compound & case & theory & remark & result \\
\hline
wurtzite CoO(0001) with 5.7 bridging OH per nm² (a model of cobalt's native oxide) & bis(tert-butylimido)bis(dimethylamido)molybdenum adsorbed, 1.40 nm² cell & r2SCAN+rVV10 & not checked against measurements & molecular adsorption energy (negative if bound) -1.93 eV \\
Si(110), with one H on each top Si atom & reaction Ru(dmbd)(CO)3 → Ru(dmbd)(CO)2* + CO (Ru(dmbd)(CO)3 = tricarbonyl(2,3-dimethylbutadiene)ruthenium), 1.25 nm² cell & ωB97M-V//r2SCAN+rVV10 & r2SCAN+rVV10 missed its lab check on barriers & activation barrier (from the adsorbed state) 1.51 eV; transition-state energy (relative to the separated reactants) 0.96 eV \\
uncovered cubic TaN(100) in a distorted form & reaction MoO2(acac)2 → C10H13MoO6* + H* (by C-H scission, with the H going to the surface's N; MoO2(acac)2 = bis(acetylacetonato)dioxomolybdenum), 1.54 nm² periodic slab model & r2SCAN+rVV10 & crowded by its periodic images; other bonds change too; the ideal slab's distortion is peculiar to this cell & Bader charge of the reacting Ta atom at the transition state 1.95 e; Bader charge of the reacting N atom at the transition state -1.74 e; Bader charge of the reacting C atom at the transition state -0.37 e; Bader charge of the reacting H atom at the transition state 0.35 e \\
clean W(110) surface & reaction Hf(NMe2)4 → C8H23HfN4* + H* (by C-H scission; Hf(NMe2)4 = tetrakis(dimethylamido)hafnium) at a full inhibitor layer of pentanenitrile (bound by BuCN → C5H8N* + ½ H2; 2.7 per nm²), less one molecule per cell,, at a gas pressure of 10 Pa, in a 1.48 nm² simulation cell & transition-state theory on optB88-vdW//r2SCAN+rVV10 & not checked against measurements; an unconfirmed saddle; other bonds change too; with estimated vibrations & log10 of the reverse rate constant in s⁻¹ (250 °C) 0.9 \\
bare Cu(111) & reaction Ta(NtBu)(NMe2)3 → C10H26N4Ta* + H* (by C-H scission; Ta(NtBu)(NMe2)3 = (tert-butylimido)tris(dimethylamido)tantalum) at a full inhibitor layer of butanethiol (bound by BuSH → C4H9S* + ½ H2; 6.1 per nm²), less one molecule per cell,, 1.48 nm² cell & r2SCAN+rVV10 & not checked against measurements; a product has no bond to the surface, and might desorb; a surface atom is drawn up, over an unknown barrier & reaction energy (from the separated reactants to the adsorbed products) 1.20 eV \\
clean (100)-oriented TiN surface & reaction EtI → C2H4I* + H* (by C-H scission, with the H going to the surface's N; EtI = iodoethane), 1.16 nm² periodic slab model & r2SCAN+rVV10 & this method missed its lab check on barriers; a lower path may exist & activation barrier (from the adsorbed state) 1.09 eV; transition-state energy (relative to the separated reactants) 0.38 eV \\
hydroxylated monoclinic ZrO2(-111), with 4.5 bridging OH per nm² & reaction [C2H3O2]* + HfCl4 → Cl* + [C2H3O2]HfCl3* at a full inhibitor layer of acetic acid (bound by AcOH + OH* → C2H3O2* + H2O; 4.5 per nm²), less one molecule per cell,, 1.33 nm² cell, gas at 10 Pa & transition-state theory on rev-vdW-DF2//r2SCAN+rVV10 & not checked against measurements; a higher saddle may lie on the way; an unconfirmed saddle; in the adsorbed product the ligand only bridges to the surface; the product can fall back, so it assumes a further step that takes 1 s; with estimated vibrations & log10 of the net rate per site in s⁻¹, ignoring competing reactions (150 °C) 2.9; log10 of the net rate per site in s⁻¹, ignoring competing reactions (250 °C) 2.4; log10 of the net rate per site in s⁻¹, ignoring competing reactions (350 °C) 1.9 \\
a-HfO2 slab with 6.7 surface OH per nm² & tetrakis(dimethylamido)hafnium adsorbed on a full inhibitor layer of butyltrihydroxysilane (bound by Si(nBu)(OH)3 + OH* → SiC4H11O3* + H2O; 4.2 per nm²), 1.19 nm² periodic slab model & transition-state theory on ωB97M-V//r2SCAN+rVV10 & not checked against measurements; one patch of a glass that a learned potential made; the reference layer relaxed to a lower form; with estimated vibrations & Arrhenius activation energy of molecular desorption (250 °C) 0.72 eV; log10 of the rate constant of molecular desorption in s⁻¹ (150 °C) 10.5; log10 of the rate constant of molecular desorption in s⁻¹ (250 °C) 12.2 \\